At the r2SCAN level, Li3VS2Se2 (space group Cmm2) shows an enthalpy of formation of -1.2 eV/atom.
At the LDA level, FePtCu2 (space group P4mm) (remark: doubtful: it includes the strain energy of another functional's geometry) shows an enthalpy of formation of 0.0 eV/atom.